DFT results

formula  symmetry  system  functional  remark  result  expt.
CuBa2O2Br  No. 166  -  r2SCAN  -  net spin moment 0.00 Bohr magnetons per atom  -
AgKS  No. 194  -  r2SCAN  -  calculated density 4.00 g/cm^3; formation energy with respect to competing phases 14 meV per atom; cohesive energy 3.02 eV per atom  -
MoLi3Cl6  No. 157  -  r2SCAN+U+rVV10  -  calculated minimum vertical gap between the valence and conduction bands 3.43 eV  -
Rh3Mo  No. 221  -  r2SCAN  -  ΔE_f -0.20 eV per atom  -
YNa2Te2Cl  No. 164  -  r2SCAN  -  calculated minimum vertical gap between the valence and conduction bands 2.33 eV  -
BeRuMn2  No. 216  -  r2SCAN  -  site magnetic moment (max.) 3.35 μB; net magnetization 0.01 T; Fermi-level spin polarization magnitude 85 %; energetic preference for ferromagnetism over the lowest-lying alternative ordering -283.7 meV per magnetic atom  -
GaLiCs2F6  No. 164  -  r2SCAN  -  calculated density 4.47 g/cm^3; formation energy with respect to competing phases -23 meV per atom; cohesive energy 4.19 eV per atom  -
PdK2Cl2F2  No. 65  -  HSE06  -  calculated bandgap energy 3.13 eV  -
Zn3As2 (trizinc diarsenide)  No. 160  -  r2SCAN  -  calculated density 5.67 g/cm^3; formation energy with respect to competing phases 41 meV per atom; cohesive energy 2.21 eV per atom; electronic DOS g(E_F) 0.08 per eV per atom  Zn3As2 (phase not stated): density = 5.528 g/cm³ (298 K)
CoFeSi  No. 62  -  r2SCAN  -  ΔE_f -0.20 eV per atom  -
LiBaIn2Cl5  P-42m  -  r2SCANh  -  calculated bandgap energy 3.75 eV  -
RuK3O4  No. 2  -  r2SCAN  -  average volume per atom 16.9 Å^3/atom  -
Al6MoV  No. 123  non-spin-polarized  r2SCAN  -  calculated density 4.37 g/cm^3; cohesive energy 4.30 eV per atom; electronic DOS g(E_F) 0.41 per eV per atom  -
Ti2NaSe3  No. 164  -  r2SCAN  -  site magnetic moment (max.) 1.08 μB; net magnetization 0.00 T; Fermi-level spin polarization magnitude 0.0 %; energetic preference for ferromagnetism over the lowest-lying alternative ordering -29 meV per magnetic atom  -
Ru2CeP2  No. 139  -  r2SCAN  the magnetic order is undecided  site magnetic moment (max.) 0.71 μB; net magnetization 0.09 T; Fermi-level spin polarization magnitude 31 %; energetic preference for ferromagnetism over the lowest-lying alternative ordering 2 meV per magnetic atom  -
Ni3Ca2F12  No. 146  -  r2SCAN+U  -  calculated density 3.70 g/cm^3; formation energy with respect to competing phases 55 meV per atom  -
RaTe  Pm-3m  -  HSEsol  -  average volume per atom 38.9 Å^3/atom  -
WLiCsBr6  No. 47  -  r2SCAN+rVV10  -  calculated density 4.45 g/cm^3; formation energy with respect to competing phases 176 meV per atom; cohesive energy 3.21 eV per atom  -
NiSiAs  No. 14  -  HSE06  -  calculated bandgap energy 0.00 eV  -
CsSiBS4  No. 82  -  r2SCAN  -  r2SCAN high-frequency relative permittivity 3.53  -
V2NaO4  No. 12  -  PBE  -  ΔE_f -2.22 eV per atom  -
GaMoO9P2  No. 103  -  r2SCAN+U  -  average volume per atom 13.0 Å^3/atom  -
Cu5Na2S5  No. 194  -  r2SCAN  -  net spin moment 0.00 Bohr magnetons per atom  -
AlTcTi2  No. 225  -  r2SCAN  -  ΔE_f -0.52 eV per atom  -